Computed values

1. ScInAl₂N₄ (C2/m): vdW-DF-cx (remark: doubtful) orientationally averaged effective hole mass (harmonic average) 0.541 m_e
2. GeSi₃C₃Sn (Cm): r2SCAN+SOC (remark: doubtful: the gap is so narrow that the bands may be inverted) effective mass of electrons 0.23 m_e
3. MgScAg2 (Fm-3m): rSCAN electronic density of states near the Fermi level (within about 0.2 eV) 0.633 states/eV per atom, mean Fermi speed 5.551 10⁵ m/s
4. IrGe (P2₁3): PET-OMAD-S (machine-learned potential) (remark: without LO-TO splitting) ω_max(Γ) 225 1/cm